Task: estimate the DFT (r2SCAN) result for CaLaPdCu (space group Amm2).
Answer: electron-phonon mass enhancement parameter λ 0.466 and electron mean free path at 300 K 5.119 nm

Q: What does DFT (r2SCAN) give for AgZrZnSn (space group Pmmm, No. 47) (keeping the MgZrZnSn lattice)?
A: The electron-phonon mass enhancement parameter λ is 0.309 and the electron mean free path at 300 K is 10.03 nm.

Task: estimate the DFT (r2SCAN) result for TiTa2NbC4 (space group Pmm2, No. 25).
Answer: electron-phonon mass enhancement parameter λ 0.727 and electron mean free path at 300 K 4.368 nm

Task: estimate the DFT (r2SCAN) result for W3V (space group Fm-3m, No. 225).
Answer: electron-phonon mass enhancement parameter λ 0.186 and electron mean free path at 300 K 22.85 nm